Task: estimate the rev-vdW-DF2 result for a sheet of Sn2SSe in Pmc21 (1 layer).
Answer: CBM depth below vacuum 3.43 eV

Q: What does DFT (PBEsol) give for γ-copper(I) bromide (110) in F-43m (3.9 Å slab)?
A: The CBM depth below vacuum is 3.23 eV.

Task: estimate the DFT (PBE) result for a sheet of HfTiSi2Te8.
Answer: CBM depth below vacuum 4.08 eV

Q: What does DFT (PBE) give for the (010) surface of Y2HfSiO7 in Cm (4.6 Å film)?
A: The CBM depth below vacuum is 1.61 eV.

Task: estimate the optB88-vdW result for a sheet of tetradymite (Bi2Te2S) in R-3m (1 layer).
Answer: CBM depth below vacuum 4.73 eV

Q: What does PBEsol+D3(BJ) give for zinc-blende aluminum nitride (110) (9.3 Å slab)?
A: The CBM depth below vacuum is 3.10 eV.
When AlN (P63mc) is measured, the electron affinity is 1.9 eV.

Q: What does DFT (PBEsol) give for tetragonal ordered PbTe0.25S0.25Se0.5 (100) in I4/mmm (15.4 Å slab)?
A: The CBM depth below vacuum is 3.98 eV.

Q: What does DFT (PBEsol) give for rhombohedral MgScGaO4 (11-20) in R3m (4.9 Å slab)?
A: The CBM depth below vacuum is 2.57 eV.

Task: estimate the revTPSS result for the point defect P_{S} in a sheet of WSSe (substituted fraction x = 1/12) (remark: doubtful).
Answer: CBM depth below vacuum 5.56 eV

Task: estimate the DFT (PBE) result for a sheet of ZrTiN2I2 in Pmm2 (1 layer) (remark: doubtful).
Answer: CBM depth below vacuum 4.95 eV

Task: estimate the DFT-LDA result for the (100) facet of orthorhombic HgSO4 (mercuric sulfate) in Pmn21 (16.4 Å slab).
Answer: CBM depth below vacuum 6.37 eV

Task: estimate the HSE06 hybrid DFT result for a (110) film of SnPtTe4 (about 11 Å thick ({100} on the underlying cubic axes), with Hf for the outermost Pt).
Answer: CBM depth below vacuum 4.64 eV

Q: What does PBE+D3 give for α-lithium nitride (10-10) (12.5 Å slab)?
A: The CBM depth below vacuum is 1.86 eV.

Task: estimate the DFT (PBE) result for the (001) surface of Al4GeO8 in C2/m (7.6 Å film).
Answer: CBM depth below vacuum 4.84 eV

Q: What does DFT-LDA give for the (11-20) surface of Ga2AlAsSb2 in P3m1 (4.2 Å film)?
A: The CBM depth below vacuum is 3.98 eV.

Q: What does r2SCAN meta-GGA give for t-hafnia (100) (5.3 Å slab)?
A: The CBM depth below vacuum is 1.82 eV.
Experiment gives HfO2 (phase not stated) an electron affinity of 2.7 eV.

Q: What does r2SCAN meta-GGA give for a neutral Se vacancy in a sheet of GaSe (under +2% of biaxial strain in its plane, 36-atom cell)?
A: The CBM depth below vacuum is 4.70 eV.

Task: estimate the DFT (PBE) result for the (010) surface of Cu2SnS3 in Cc (11.4 Å film).
Answer: CBM depth below vacuum 4.62 eV

Task: estimate the DFT (PBEsol) result for the (010) surface of CsNC in Amm2 (8.6 Å film).
Answer: CBM depth below vacuum 1.36 eV

Task: estimate the DFT (PBEsol) result for a (001) film of KCl (about 12 Å thick, with Na for the outermost K).
Answer: CBM depth below vacuum 2.16 eV

Task: estimate the rev-vdW-DF2 result for tetragonal germanium disulfide (110) in I-42d (7.9 Å slab).
Answer: CBM depth below vacuum 4.45 eV

Task: estimate the DFT (PBEsol) result for the (010) surface of HfZrO4 in P21/m (3.6 Å film).
Answer: CBM depth below vacuum 2.49 eV

Q: What does DFT (PBEsol) give for the point defect Te_{Ti}^0 in a sheet of TiSTe (in-plane strain εxx = εyy = +3%, 36 atoms per cell) (remark: doubtful)?
A: The CBM depth below vacuum is 4.94 eV.

Task: estimate the r2SCAN+D3(BJ)-ATM result for monoclinic ordered Ge0.5Si0.5O2 (010) in P21/c (8.7 Å slab).
Answer: CBM depth below vacuum 5.02 eV

Q: What does DFT (PBE) give for chalcopyrite copper gallium diselenide (110) (10.0 Å slab)?
A: The CBM depth below vacuum is 4.26 eV.
In experiments on CuGaSe2 (I-42d), the electron affinity is 4 eV.

Q: What does HSE03 give for an ultrathin sheet of hexagonal BN (boron nitride) in P-6m2 (2 layers thick) (remark: doubtful)?
A: The CBM depth below vacuum is 0.98 eV.
In experiments on BN (cubic, F-43m), the electron affinity is -0.3 eV.

Q: What does revPBE give for the (11-20) surface of K2PtSi2 in P-3m1 (5.7 Å film)?
A: The CBM depth below vacuum is 2.42 eV.

Q: What does r2SCAN meta-GGA give for monoclinic Zn2CdHg3Te6 (010) in Cm (20.1 Å slab)?
A: The CBM depth below vacuum is 4.26 eV.

Q: What does PBE+D3 give for an ultrathin sheet of rhombohedral ordered In0.5Ga0.5Se in R3m (thickness 1 layer) (remark: doubtful)?
A: The CBM depth below vacuum is 4.41 eV.

Task: estimate the r2SCAN meta-GGA result for an ultrathin sheet of ordered Bi2Te1.5Se1.5.
Answer: CBM depth below vacuum 4.72 eV

Task: estimate the DFT (PBE) result for monoclinic ordered Zr0.5Ti0.5S2 (010) in P21/m (5.6 Å slab).
Answer: CBM depth below vacuum 5.57 eV

Task: estimate the r2SCAN meta-GGA result for the (110) facet of tetragonal ThCl4 (thorium tetrachloride) in I41/amd (11.9 Å slab).
Answer: CBM depth below vacuum 4.44 eV